Relaxed structures from a DFT study of the etch step (*N)2(*NH)SiCl + HCl(g) + H2O(g) → (*N)(*NH)SiCl2 + *NH + H2O(g) (HCl breaking the Si-N back bond (to *N), with H2O as the proton's relay) on β-Si3N4(0001) with 6.0 NH2 and 6.0 NH per nm²

They can include metastable forms, forms that only their symmetry keeps from distorting, and reference structures, such as a clean host or a free molecule. Many lattices were held, and may come from another functional. Learned potentials proposed many of the starting structures, and made any amorphous part.

A slab (2 Cl, 44 H, 68 N and 45 Si atoms), relaxed in r2SCAN+rVV10 with the first 60 atoms held:
159
Lattice="13.1581 0 0 -6.5791 11.3953 0 0 0 25" pbc="T T F"
H 10.907 0.976 6
H 6.859 1.361 6
H 1.971 1.461 6
H 4.328 4.775 6
H 0.28 5.159 6
H 8.55 5.26 6
H -2.251 8.573 6
H 6.859 8.958 6
H 1.971 9.058 6
H 4.546 1.866 6.36
H -0.657 2.727 6.36
H 9.269 3.005 6.359
H -2.033 5.664 6.36
H 5.922 6.525 6.36
H 2.689 6.803 6.359
H 4.546 9.463 6.36
H -0.657 10.323 6.36
H -3.89 10.602 6.359
N 8.772 0 7.197
Si 10.487 0.212 7.197
Si 7.731 1.379 7.197
Si 1.52 2.207 7.197
N -0.203 2.392 7.197
N 4.609 2.426 7.197
N 8.752 2.779 7.197
N 2.193 3.798 7.197
Si 3.908 4.011 7.197
Si 1.152 5.177 7.197
Si 8.099 6.006 7.197
N -1.97 6.225 7.197
N 6.376 6.191 7.197
N 2.173 6.577 7.197
N -4.386 7.597 7.197
Si -2.672 7.809 7.197
Si 7.731 8.975 7.197
Si 1.52 9.804 7.197
N -0.203 9.989 7.197
N 4.609 10.023 7.197
N -4.406 10.375 7.197
N 4.386 0 8.649
N 10.985 1.02 8.649
N 1.97 1.372 8.649
N 6.783 1.406 8.649
Si 5.059 1.591 8.649
Si -1.152 2.42 8.649
Si 9.251 3.586 8.649
N -2.193 3.799 8.649
N 4.406 4.818 8.649
N 0.203 5.205 8.649
N 8.549 5.171 8.649
Si -1.52 5.389 8.649
Si 5.427 6.218 8.649
Si 2.672 7.384 8.649
N 4.386 7.597 8.649
N -2.173 8.617 8.649
N 1.97 8.969 8.649
N 6.782 9.003 8.649
Si 5.059 9.188 8.649
Si -1.152 10.017 8.649
Si -3.908 11.183 8.649
N 8.765 0.008 10.099
Si 10.478 0.212 10.093
Si 7.743 1.398 10.093
N -0.226 2.382 10.119
N 4.593 2.413 10.08
N 8.768 2.802 10.101
Si 3.904 4.011 10.1
Si 1.158 5.18 10.116
Si 8.094 6.002 10.094
N -1.96 6.21 10.104
N 6.376 6.218 10.077
N 2.181 6.587 10.098
N 8.772 7.589 10.122
Si -2.669 7.796 10.096
Si 7.73 8.959 10.088
Si 1.509 9.817 10.092
N -0.218 9.991 10.091
N 4.607 10.025 10.084
N -4.36 10.328 10.075
Si 1.494 2.181 10.157
N 2.187 3.773 10.158
N 10.938 1.025 11.543
N 6.781 1.408 11.522
Si 5.078 1.624 11.539
N 4.422 4.861 11.505
N 8.578 5.194 11.544
Si 5.426 6.246 11.528
N -2.212 8.651 11.536
N 1.957 8.996 11.539
N 6.77 9.043 11.529
Si -3.859 11.158 11.485
N 1.862 1.232 11.598
Si -1.145 2.373 11.597
Si 9.264 3.603 11.571
N 0.216 5.224 11.567
Si -1.497 5.394 11.581
Si 2.66 7.421 11.558
N 4.382 7.628 11.648
Si 5.042 9.222 11.555
Si -1.149 10.012 11.551
N 4.398 0.011 11.667
N -2.159 3.787 11.721
H 1.908 3.123 12.786
N 4.642 2.566 12.871
N 8.689 2.762 12.94
N 6.448 6.228 12.889
N -2.005 6.314 12.937
N -0.178 9.972 12.947
N 4.569 10.118 12.939
Si 10.404 0.268 13.011
Si 7.68 1.382 12.996
N -0.109 2.118 12.985
Si 3.947 4.12 12.995
Si 1.129 5.245 13.049
Si 8.139 6.052 12.984
N 2.113 6.645 12.972
Si -2.683 7.878 13.009
Si 7.621 8.949 13.015
Si 1.523 9.804 13.009
N -4.642 10.539 13.004
N 8.708 0.01 13.105
N -4.391 7.678 13.115
Si 1.168 0.973 13.249
N 2.259 3.988 13.162
H 4.319 1.961 13.62
H 9.443 2.692 13.63
H 6.086 6.861 13.604
H -0.514 10.662 13.62
H -2.366 5.694 13.662
H 2.873 6.59 13.652
H 4.203 9.485 13.651
H -3.928 10.471 13.745
H -0.54 2.501 13.821
N 10.635 1.247 14.42
N 6.688 1.282 14.408
N 4.39 5.004 14.408
N 0.134 5.1 14.437
N 8.706 5.269 14.411
N 6.629 8.702 14.39
N -2.346 8.836 14.4
N 2.116 9.051 14.442
H 6.095 2.068 14.636
H 8.413 4.312 14.554
H 5.366 5.162 14.608
H -1.388 9.062 14.622
Cl 2.649 1.47 14.73
H -0.509 5.826 14.708
H 1.807 8.116 14.663
H 6.05 9.483 14.668
H 11.531 1.187 14.891
H 9.916 1.039 15.104
Cl 0.143 0.175 15.212
H 7.157 0.933 15.233
H 0.56 4.636 15.227
H 3.881 4.712 15.233
H 7.175 8.414 15.195
H -2.877 8.602 15.228
H 8.647 5.807 15.265
H 2.138 9.644 15.261

A slab (2 Cl, 46 H, 68 N, 1 O and 45 Si atoms), relaxed in r2SCAN+rVV10 with the first 60 atoms held:
162
Lattice="13.1581 0 0 -6.5791 11.3953 0 0 0 25" pbc="T T F"
H 10.907 0.976 6
H 6.859 1.361 6
H 1.971 1.461 6
H 4.328 4.775 6
H 0.28 5.159 6
H 8.55 5.26 6
H -2.251 8.573 6
H 6.859 8.958 6
H 1.971 9.058 6
H 4.546 1.866 6.36
H -0.657 2.727 6.36
H 9.269 3.005 6.359
H -2.033 5.664 6.36
H 5.922 6.525 6.36
H 2.689 6.803 6.359
H 4.546 9.463 6.36
H -0.657 10.323 6.36
H -3.89 10.602 6.359
N 8.772 0 7.197
Si 10.487 0.212 7.197
Si 7.731 1.379 7.197
Si 1.52 2.207 7.197
N -0.203 2.392 7.197
N 4.609 2.426 7.197
N 8.752 2.779 7.197
N 2.193 3.798 7.197
Si 3.908 4.011 7.197
Si 1.152 5.177 7.197
Si 8.099 6.006 7.197
N -1.97 6.225 7.197
N 6.376 6.191 7.197
N 2.173 6.577 7.197
N -4.386 7.597 7.197
Si -2.672 7.809 7.197
Si 7.731 8.975 7.197
Si 1.52 9.804 7.197
N -0.203 9.989 7.197
N 4.609 10.023 7.197
N -4.406 10.375 7.197
N 4.386 0 8.649
N 10.985 1.02 8.649
N 1.97 1.372 8.649
N 6.783 1.406 8.649
Si 5.059 1.591 8.649
Si -1.152 2.42 8.649
Si 9.251 3.586 8.649
N -2.193 3.799 8.649
N 4.406 4.818 8.649
N 0.203 5.205 8.649
N 8.549 5.171 8.649
Si -1.52 5.389 8.649
Si 5.427 6.218 8.649
Si 2.672 7.384 8.649
N 4.386 7.597 8.649
N -2.173 8.617 8.649
N 1.97 8.969 8.649
N 6.782 9.003 8.649
Si 5.059 9.188 8.649
Si -1.152 10.017 8.649
Si -3.908 11.183 8.649
Si 10.49 0.196 10.087
Si 7.737 1.388 10.103
Si 1.51 2.21 10.097
N -0.217 2.39 10.096
N 4.612 2.412 10.094
N 8.765 2.788 10.1
N 2.191 3.798 10.122
Si 3.912 3.999 10.1
Si 1.159 5.192 10.1
Si 8.086 6.006 10.107
N -1.963 6.214 10.09
N 6.359 6.186 10.095
N 2.179 6.593 10.096
N -4.386 7.597 10.125
Si -2.667 7.8 10.103
Si 7.737 8.984 10.101
Si 1.502 9.802 10.105
N -0.221 9.99 10.096
N 4.619 10.01 10.095
N -4.407 10.393 10.093
N 2.195 11.394 10.129
N 10.995 1.008 11.546
Si -1.168 2.425 11.545
N 0.212 5.217 11.55
N 1.946 1.374 11.564
N 6.792 1.403 11.551
Si 5.074 1.58 11.55
Si 9.243 3.607 11.562
N -2.192 3.807 11.644
N 4.401 4.802 11.552
N 8.534 5.179 11.561
Si -1.507 5.399 11.554
Si 5.415 6.2 11.558
Si 2.662 7.406 11.56
N 4.382 7.592 11.647
N -2.17 8.599 11.554
N 1.949 8.978 11.56
N 6.791 9.003 11.551
Si 5.079 9.171 11.551
Si -1.166 10.002 11.562
Si -3.916 11.185 11.56
N -2.199 11.393 11.646
Si 10.429 0.187 12.94
N 4.548 2.455 12.92
N 8.753 2.711 12.926
N 6.414 6.19 12.941
N -2.009 6.261 12.936
N 2.158 6.538 12.942
N -0.164 10.007 12.944
N 4.56 10.042 12.934
N -4.428 10.311 12.92
Si 7.703 1.367 13.031
Si 1.521 2.246 12.984
N -0.181 2.429 12.961
Si 3.894 4.03 13.017
Si 1.135 5.181 13.015
Si 8.11 5.999 13.037
Si -2.687 7.832 13.025
Si 7.717 8.947 13.021
Si 1.524 9.79 13.04
N 2.183 3.811 13.134
N 8.76 0 13.17
N 8.769 7.59 13.166
H -0.451 3.209 13.576
H -2.418 5.623 13.62
H 2.898 6.514 13.645
H 6.067 6.849 13.641
H 4.115 9.407 13.603
H -0.511 10.66 13.65
H 4.329 1.837 13.695
H -3.76 10.373 13.685
H 9.195 2.985 13.8
H 12.046 1.347 14.214
N 11.115 0.957 14.44
N 6.709 1.302 14.433
N 4.309 4.904 14.439
N 0.136 5.046 14.411
N -2.256 8.721 14.434
N 6.713 8.852 14.42
N 2.12 9.003 14.438
N 8.675 5.218 14.456
H 6.119 2.114 14.566
H 5.287 5.094 14.61
H -0.535 5.774 14.607
H -1.281 8.914 14.616
H 6.053 9.597 14.587
H 1.81 8.071 14.667
Cl 1.991 1.319 14.8
H 8.349 4.334 14.824
H 10.523 1.691 14.911
H 11.173 0.236 15.173
H 8.908 5.83 15.225
H 7.295 1.212 15.263
H 3.847 4.578 15.278
H 0.592 4.715 15.251
H -2.75 8.472 15.28
H 7.197 8.601 15.272
H 2.293 9.579 15.256
Cl 9.253 2.461 16.328
O 3.408 10.893 16.571
H 9.634 0.421 16.652
H 3.63 10.634 17.47

A slab (1 Cl, 43 H, 68 N and 45 Si atoms), relaxed in r2SCAN+rVV10 with the first 60 atoms held:
157
Lattice="13.1581 0 0 -6.5791 11.3953 0 0 0 25" pbc="T T F"
H 10.907 0.976 6
H 6.859 1.361 6
H 1.971 1.461 6
H 4.328 4.775 6
H 0.28 5.159 6
H 8.55 5.26 6
H -2.251 8.573 6
H 6.859 8.958 6
H 1.971 9.058 6
H 4.546 1.866 6.36
H -0.657 2.727 6.36
H 9.269 3.005 6.359
H -2.033 5.664 6.36
H 5.922 6.525 6.36
H 2.689 6.803 6.359
H 4.546 9.463 6.36
H -0.657 10.323 6.36
H -3.89 10.602 6.359
N 8.772 0 7.197
Si 10.487 0.212 7.197
Si 7.731 1.379 7.197
Si 1.52 2.207 7.197
N -0.203 2.392 7.197
N 4.609 2.426 7.197
N 8.752 2.779 7.197
N 2.193 3.798 7.197
Si 3.908 4.011 7.197
Si 1.152 5.177 7.197
Si 8.099 6.006 7.197
N -1.97 6.225 7.197
N 6.376 6.191 7.197
N 2.173 6.577 7.197
N -4.386 7.597 7.197
Si -2.672 7.809 7.197
Si 7.731 8.975 7.197
Si 1.52 9.804 7.197
N -0.203 9.989 7.197
N 4.609 10.023 7.197
N -4.406 10.375 7.197
N 4.386 0 8.649
N 10.985 1.02 8.649
N 1.97 1.372 8.649
N 6.783 1.406 8.649
Si 5.059 1.591 8.649
Si -1.152 2.42 8.649
Si 9.251 3.586 8.649
N -2.193 3.799 8.649
N 4.406 4.818 8.649
N 0.203 5.205 8.649
N 8.549 5.171 8.649
Si -1.52 5.389 8.649
Si 5.427 6.218 8.649
Si 2.672 7.384 8.649
N 4.386 7.597 8.649
N -2.173 8.617 8.649
N 1.97 8.969 8.649
N 6.782 9.003 8.649
Si 5.059 9.188 8.649
Si -1.152 10.017 8.649
Si -3.908 11.183 8.649
N 8.772 -0.001 10.129
Si 10.493 0.198 10.102
Si 7.74 1.389 10.101
Si 1.508 2.211 10.097
N -0.218 2.388 10.097
N 4.615 2.414 10.095
N 8.76 2.792 10.094
N 2.192 3.8 10.126
Si 3.913 4.001 10.1
Si 1.158 5.192 10.1
Si 8.086 6.007 10.102
N -1.964 6.211 10.093
N 6.36 6.189 10.094
N 2.181 6.592 10.095
N -4.385 7.597 10.129
Si -2.665 7.797 10.102
Si 7.737 8.985 10.102
Si 1.505 9.805 10.102
N -0.22 9.989 10.095
N 4.618 10.009 10.094
N -4.403 10.392 10.093
N 4.386 0.001 11.647
N 10.988 1.001 11.556
N 1.962 1.38 11.562
N 6.796 1.417 11.554
Si 5.078 1.584 11.552
Si -1.17 2.405 11.554
Si 9.245 3.603 11.555
N -2.193 3.798 11.647
N 4.409 4.803 11.552
N 0.212 5.221 11.551
N 8.532 5.175 11.555
Si -1.508 5.388 11.556
Si 5.418 6.208 11.556
Si 2.667 7.403 11.556
N 4.385 7.596 11.647
N -2.168 8.598 11.555
N 1.952 8.975 11.555
N 6.793 9.003 11.551
Si 5.076 9.182 11.555
Si -1.164 10.002 11.557
Si -3.91 11.189 11.557
N -0.163 2.416 12.943
N 4.567 2.461 12.929
N 8.753 2.727 12.936
N 6.418 6.21 12.941
N -2.017 6.254 12.936
N 2.167 6.532 12.939
N -0.156 10.015 12.936
N 4.564 10.05 12.933
N -4.416 10.312 12.917
Si 10.478 0.224 13.023
Si 7.726 1.363 13.017
Si 1.521 2.248 12.981
Si 3.9 4.032 13.015
Si 1.137 5.174 13.014
Si 8.115 6.005 13.021
Si -2.686 7.828 13.023
Si 7.719 8.957 13.018
Si 1.537 9.806 13.021
N 2.193 3.811 13.142
N 8.772 0 13.183
N 8.768 7.593 13.181
H 9.509 2.686 13.62
H -0.504 3.09 13.631
H -2.433 5.621 13.621
H 2.921 6.486 13.627
H 6.082 6.894 13.622
H 4.173 9.416 13.63
H -0.514 10.669 13.631
H 4.319 1.838 13.691
H -3.751 10.376 13.683
N 10.92 1.122 14.43
N 6.732 1.31 14.433
N 4.319 4.916 14.434
N 0.148 5.069 14.422
N 8.677 5.172 14.426
N -2.236 8.716 14.432
N 6.716 8.886 14.424
N 2.094 8.978 14.43
H 11.903 1.291 14.597
H 6.15 2.114 14.624
H 8.366 4.22 14.565
H 5.295 5.135 14.582
H -0.522 5.805 14.597
H 1.781 8.028 14.574
H -1.253 8.894 14.583
H 6.095 9.672 14.568
Cl 2.016 1.325 14.805
H 10.456 0.821 15.278
H 7.226 1.02 15.267
H 3.873 4.588 15.281
H 0.626 4.779 15.265
H 8.621 5.708 15.282
H -2.695 8.421 15.283
H 7.23 8.682 15.272
H 2.05 9.519 15.284

A slab (2 Cl, 46 H, 68 N, 1 O and 45 Si atoms), relaxed in r2SCAN+rVV10 with the first 60 atoms held:
162
Lattice="13.1581 0 0 -6.5791 11.3953 0 0 0 25" pbc="T T F"
H 10.907 0.976 6
H 6.859 1.361 6
H 1.971 1.461 6
H 4.328 4.775 6
H 0.28 5.159 6
H 8.55 5.26 6
H -2.251 8.573 6
H 6.859 8.958 6
H 1.971 9.058 6
H 4.546 1.866 6.36
H -0.657 2.727 6.36
H 9.269 3.005 6.359
H -2.033 5.664 6.36
H 5.922 6.525 6.36
H 2.689 6.803 6.359
H 4.546 9.463 6.36
H -0.657 10.323 6.36
H -3.89 10.602 6.359
N 8.772 0 7.197
Si 10.487 0.212 7.197
Si 7.731 1.379 7.197
Si 1.52 2.207 7.197
N -0.203 2.392 7.197
N 4.609 2.426 7.197
N 8.752 2.779 7.197
N 2.193 3.798 7.197
Si 3.908 4.011 7.197
Si 1.152 5.177 7.197
Si 8.099 6.006 7.197
N -1.97 6.225 7.197
N 6.376 6.191 7.197
N 2.173 6.577 7.197
N -4.386 7.597 7.197
Si -2.672 7.809 7.197
Si 7.731 8.975 7.197
Si 1.52 9.804 7.197
N -0.203 9.989 7.197
N 4.609 10.023 7.197
N -4.406 10.375 7.197
N 4.386 0 8.649
N 10.985 1.02 8.649
N 1.97 1.372 8.649
N 6.783 1.406 8.649
Si 5.059 1.591 8.649
Si -1.152 2.42 8.649
Si 9.251 3.586 8.649
N -2.193 3.799 8.649
N 4.406 4.818 8.649
N 0.203 5.205 8.649
N 8.549 5.171 8.649
Si -1.52 5.389 8.649
Si 5.427 6.218 8.649
Si 2.672 7.384 8.649
N 4.386 7.597 8.649
N -2.173 8.617 8.649
N 1.97 8.969 8.649
N 6.782 9.003 8.649
Si 5.059 9.188 8.649
Si -1.152 10.017 8.649
Si -3.908 11.183 8.649
N 8.775 -0.001 10.127
Si 10.493 0.2 10.101
Si 7.741 1.389 10.101
Si 1.508 2.212 10.097
N -0.217 2.385 10.097
N 4.619 2.414 10.097
N 8.763 2.79 10.092
N 2.192 3.799 10.122
Si 3.914 4.001 10.105
Si 1.157 5.189 10.101
Si 8.087 6.005 10.104
N -1.964 6.209 10.094
N 6.36 6.194 10.101
N 2.178 6.59 10.092
N -4.385 7.599 10.128
Si -2.661 7.796 10.106
Si 7.741 8.985 10.088
Si 1.505 9.805 10.101
N -0.219 9.986 10.095
N 4.617 10.009 10.094
N -4.404 10.393 10.092
N 6.786 9.011 11.544
Si 5.061 9.173 11.548
Si -3.898 11.199 11.547
N 4.394 0 11.642
N 11.002 0.988 11.56
N 1.962 1.377 11.56
N 6.803 1.41 11.555
Si 5.087 1.586 11.555
Si -1.166 2.404 11.556
Si 9.248 3.603 11.554
N -2.19 3.794 11.645
N 4.403 4.802 11.56
N 0.212 5.217 11.551
N 8.543 5.179 11.553
Si -1.507 5.386 11.56
Si 5.414 6.202 11.564
Si 2.658 7.398 11.555
N 4.378 7.592 11.644
N -2.167 8.593 11.559
N 1.956 8.976 11.554
Si -1.162 9.996 11.559
N -0.16 2.412 12.943
N 4.581 2.462 12.931
N 8.763 2.714 12.926
N 6.431 6.218 12.932
N -2.006 6.251 12.944
N 2.16 6.531 12.938
Si 7.784 8.94 12.937
N -0.157 10.004 12.939
N -4.392 10.312 12.909
Si 10.479 0.223 13.027
Si 7.732 1.357 13.02
Si 1.527 2.245 12.983
Si 3.906 4.027 13.034
Si 1.135 5.168 13.017
Si 8.123 5.986 13.036
Si -2.665 7.824 13.043
Si 1.532 9.799 13.021
N 4.566 10.026 12.958
N 2.194 3.807 13.132
N 8.775 7.586 13.168
N 2.199 11.385 13.176
H 9.507 2.693 13.624
H -0.494 3.095 13.627
H -2.421 5.629 13.642
H 2.915 6.487 13.624
H 4.035 9.4 13.575
H -3.685 10.32 13.644
H -0.526 10.635 13.648
H 4.383 1.85 13.715
H 5.985 6.498 13.802
H 5.97 9.77 14.185
N 10.929 1.11 14.43
N 6.745 1.301 14.438
N 0.152 5.053 14.424
N 8.696 5.165 14.431
N -2.271 8.723 14.442
N 2.125 8.977 14.415
N 6.787 9.182 14.439
H 8.384 4.207 14.519
N 4.275 4.89 14.464
H 11.904 1.324 14.586
H -0.52 5.781 14.621
H 1.823 8.028 14.585
H 6.203 2.124 14.667
H -1.307 8.897 14.677
Cl 2.014 1.304 14.795
H 5.197 5.099 14.826
H 6.463 8.313 14.941
H 7.382 9.646 15.137
H 3.642 4.732 15.236
H 10.468 0.836 15.287
H 7.23 0.967 15.261
H 0.619 4.731 15.262
H 8.431 5.674 15.273
H -2.863 8.588 15.257
H 2.151 9.518 15.269
Cl 6.362 6.794 16.3
H 7.999 8.085 16.643
O -4.505 8.823 16.569
H -4.382 9.137 17.469

A slab (1 Cl, 43 H, 68 N and 45 Si atoms), relaxed in r2SCAN+rVV10 with the first 60 atoms held:
157
Lattice="13.1581 0 0 -6.5791 11.3953 0 0 0 25" pbc="T T F"
H 10.907 0.976 6
H 6.859 1.361 6
H 1.971 1.461 6
H 4.328 4.775 6
H 0.28 5.159 6
H 8.55 5.26 6
H -2.251 8.573 6
H 6.859 8.958 6
H 1.971 9.058 6
H 4.546 1.866 6.36
H -0.657 2.727 6.36
H 9.269 3.005 6.359
H -2.033 5.664 6.36
H 5.922 6.525 6.36
H 2.689 6.803 6.359
H 4.546 9.463 6.36
H -0.657 10.323 6.36
H -3.89 10.602 6.359
N 8.772 0 7.197
Si 10.487 0.212 7.197
Si 7.731 1.379 7.197
Si 1.52 2.207 7.197
N -0.203 2.392 7.197
N 4.609 2.426 7.197
N 8.752 2.779 7.197
N 2.193 3.798 7.197
Si 3.908 4.011 7.197
Si 1.152 5.177 7.197
Si 8.099 6.006 7.197
N -1.97 6.225 7.197
N 6.376 6.191 7.197
N 2.173 6.577 7.197
N -4.386 7.597 7.197
Si -2.672 7.809 7.197
Si 7.731 8.975 7.197
Si 1.52 9.804 7.197
N -0.203 9.989 7.197
N 4.609 10.023 7.197
N -4.406 10.375 7.197
N 4.386 0 8.649
N 10.985 1.02 8.649
N 1.97 1.372 8.649
N 6.783 1.406 8.649
Si 5.059 1.591 8.649
Si -1.152 2.42 8.649
Si 9.251 3.586 8.649
N -2.193 3.799 8.649
N 4.406 4.818 8.649
N 0.203 5.205 8.649
N 8.549 5.171 8.649
Si -1.52 5.389 8.649
Si 5.427 6.218 8.649
Si 2.672 7.384 8.649
N 4.386 7.597 8.649
N -2.173 8.617 8.649
N 1.97 8.969 8.649
N 6.782 9.003 8.649
Si 5.059 9.188 8.649
Si -1.152 10.017 8.649
Si -3.908 11.183 8.649
N 8.773 -0.001 10.129
Si 10.493 0.199 10.101
Si 7.74 1.389 10.101
Si 1.508 2.211 10.097
N -0.218 2.387 10.097
N 4.615 2.413 10.095
N 8.76 2.791 10.094
N 2.192 3.8 10.126
Si 3.913 4.001 10.1
Si 1.158 5.192 10.101
Si 8.086 6.007 10.102
N -1.964 6.211 10.093
N 6.361 6.189 10.094
N 2.181 6.592 10.095
N -4.385 7.597 10.129
Si -2.665 7.797 10.102
Si 7.737 8.985 10.102
Si 1.505 9.805 10.102
N -0.22 9.989 10.095
N 4.618 10.01 10.094
N -4.404 10.392 10.093
N 4.386 0 11.647
N 10.988 1.001 11.556
N 1.962 1.38 11.562
N 6.796 1.416 11.555
Si 5.078 1.584 11.552
Si -1.17 2.405 11.554
Si 9.245 3.602 11.555
N -2.192 3.798 11.648
N 4.41 4.803 11.552
N 0.213 5.221 11.552
N 8.53 5.173 11.555
Si -1.507 5.389 11.556
Si 5.418 6.208 11.556
Si 2.667 7.403 11.556
N 4.385 7.596 11.646
N -2.168 8.599 11.555
N 1.951 8.975 11.555
N 6.792 9.003 11.551
Si 5.076 9.183 11.555
Si -1.164 10.002 11.557
Si -3.911 11.189 11.557
N -0.163 2.416 12.943
N 4.566 2.46 12.929
N 8.753 2.725 12.936
N 6.418 6.212 12.941
N -2.016 6.255 12.936
N 2.168 6.532 12.939
N -0.157 10.014 12.937
N 4.564 10.05 12.934
N -4.416 10.312 12.917
Si 10.477 0.224 13.022
Si 7.726 1.363 13.017
Si 1.522 2.247 12.981
Si 3.9 4.031 13.015
Si 1.137 5.174 13.015
Si 8.114 6.005 13.02
Si -2.686 7.829 13.022
Si 7.719 8.957 13.017
Si 1.537 9.805 13.021
N 2.193 3.811 13.142
N 8.771 0 13.183
N 8.768 7.593 13.18
H 9.511 2.68 13.619
H -0.503 3.091 13.63
H -2.429 5.623 13.623
H 2.92 6.488 13.628
H 6.084 6.9 13.619
H 4.172 9.416 13.631
H -0.512 10.673 13.63
H 4.313 1.837 13.689
H -3.75 10.374 13.682
N 10.917 1.127 14.428
N 6.729 1.309 14.432
N 4.322 4.914 14.433
N 0.148 5.071 14.422
N 8.677 5.171 14.425
N -2.242 8.718 14.433
N 6.717 8.882 14.424
N 2.095 8.976 14.429
H 11.901 1.298 14.587
H 6.142 2.111 14.618
H 8.366 4.219 14.56
H 5.297 5.14 14.574
H -0.52 5.809 14.597
H 1.782 8.027 14.574
H -1.26 8.9 14.588
H 6.098 9.668 14.574
Cl 2.019 1.324 14.805
H 10.462 0.817 15.277
H 7.223 1.028 15.269
H 3.883 4.585 15.283
H 0.623 4.777 15.265
H 8.616 5.707 15.281
H -2.704 8.423 15.283
H 7.234 8.673 15.269
H 2.057 9.517 15.283

A slab (2 Cl, 46 H, 68 N, 1 O and 45 Si atoms), relaxed in r2SCAN+rVV10 with the first 60 atoms held:
162
Lattice="13.1581 0 0 -6.5791 11.3953 0 0 0 25" pbc="T T F"
H 10.907 0.976 6
H 6.859 1.361 6
H 1.971 1.461 6
H 4.328 4.775 6
H 0.28 5.159 6
H 8.55 5.26 6
H -2.251 8.573 6
H 6.859 8.958 6
H 1.971 9.058 6
H 4.546 1.866 6.36
H -0.657 2.727 6.36
H 9.269 3.005 6.359
H -2.033 5.664 6.36
H 5.922 6.525 6.36
H 2.689 6.803 6.359
H 4.546 9.463 6.36
H -0.657 10.323 6.36
H -3.89 10.602 6.359
N 8.772 0 7.197
Si 10.487 0.212 7.197
Si 7.731 1.379 7.197
Si 1.52 2.207 7.197
N -0.203 2.392 7.197
N 4.609 2.426 7.197
N 8.752 2.779 7.197
N 2.193 3.798 7.197
Si 3.908 4.011 7.197
Si 1.152 5.177 7.197
Si 8.099 6.006 7.197
N -1.97 6.225 7.197
N 6.376 6.191 7.197
N 2.173 6.577 7.197
N -4.386 7.597 7.197
Si -2.672 7.809 7.197
Si 7.731 8.975 7.197
Si 1.52 9.804 7.197
N -0.203 9.989 7.197
N 4.609 10.023 7.197
N -4.406 10.375 7.197
N 4.386 0 8.649
N 10.985 1.02 8.649
N 1.97 1.372 8.649
N 6.783 1.406 8.649
Si 5.059 1.591 8.649
Si -1.152 2.42 8.649
Si 9.251 3.586 8.649
N -2.193 3.799 8.649
N 4.406 4.818 8.649
N 0.203 5.205 8.649
N 8.549 5.171 8.649
Si -1.52 5.389 8.649
Si 5.427 6.218 8.649
Si 2.672 7.384 8.649
N 4.386 7.597 8.649
N -2.173 8.617 8.649
N 1.97 8.969 8.649
N 6.782 9.003 8.649
Si 5.059 9.188 8.649
Si -1.152 10.017 8.649
Si -3.908 11.183 8.649
Si 10.487 0.198 10.087
Si 7.736 1.394 10.105
Si 1.509 2.21 10.098
N -0.219 2.382 10.1
N 4.617 2.411 10.097
N 8.764 2.789 10.1
N 2.189 3.797 10.114
Si 3.909 3.997 10.097
Si 1.156 5.19 10.108
Si 8.089 6.005 10.108
N -1.956 6.213 10.097
N 6.363 6.183 10.087
N 2.174 6.595 10.09
N -4.382 7.596 10.114
Si -2.664 7.796 10.103
Si 7.744 8.982 10.098
Si 1.498 9.804 10.103
N -0.225 9.991 10.099
N 4.616 10.013 10.092
N -4.406 10.396 10.095
N 2.19 11.394 10.135
Si -1.173 2.419 11.549
N 4.397 4.797 11.546
Si 5.41 6.195 11.539
Si 2.676 7.406 11.54
N 6.798 8.998 11.543
Si 5.092 9.163 11.531
N 10.982 1.002 11.551
N 1.944 1.386 11.571
N 6.801 1.414 11.567
Si 5.076 1.586 11.559
Si 9.249 3.617 11.558
N -2.188 3.805 11.623
N 0.227 5.223 11.569
N 8.528 5.179 11.564
Si -1.494 5.392 11.562
N 4.388 7.593 11.613
N -2.172 8.593 11.559
N 1.947 8.979 11.566
Si -1.184 10.004 11.558
Si -3.929 11.193 11.566
N 4.372 0.005 11.65
Si 10.446 0.172 12.948
N 4.568 2.464 12.937
N 8.791 2.712 12.932
N -2.014 6.248 12.94
N 6.391 6.198 12.919
N 2.208 6.55 12.93
N -0.176 10.045 12.938
N 4.566 10.029 12.907
N -4.446 10.317 12.924
Si 7.732 1.386 13.033
Si 1.504 2.26 12.991
N -0.191 2.41 12.961
Si 3.891 4.034 13.019
Si 8.079 6.003 13.048
Si -2.697 7.812 13.027
Si 7.715 8.94 13.022
Si 1.507 9.805 13.02
N 2.181 3.814 13.124
Si 1.16 5.208 13.051
N 8.766 7.581 13.135
N 2.189 11.393 13.2
H 2.978 6.463 13.598
H 6.03 6.833 13.629
H -0.528 10.712 13.624
H 4.298 1.844 13.695
H -0.617 2.971 13.705
H -2.135 5.627 13.74
H 4.402 9.417 13.699
H -3.795 10.39 13.701
H 9.29 3.009 13.773
H 12.178 0.875 14.37
N 4.287 4.926 14.433
H 1.783 7.941 14.389
N -2.266 8.702 14.437
N 6.737 8.811 14.431
N 11.161 0.83 14.486
N 6.761 1.336 14.459
N 1.918 8.948 14.498
H 6.132 2.111 14.62
N 8.305 5.242 14.557
N 0.378 5.368 14.554
H -0.26 6.15 14.631
H -1.29 8.903 14.596
H 7.804 4.369 14.672
H 5.249 5.131 14.659
Cl 1.982 1.328 14.804
H 10.9 1.798 14.829
H 6.148 9.55 14.781
H -0.046 4.584 15.04
H 9.22 5.115 14.981
H 10.947 0.14 15.229
H 7.179 8.312 15.192
H 1.28 9.261 15.228
H 7.287 1.131 15.3
H 3.733 4.715 15.253
H -2.728 8.404 15.287
Cl 10.937 3.642 15.494
H 3.283 9.441 15.46
O 4.037 9.893 15.944
H 4.097 9.488 16.813
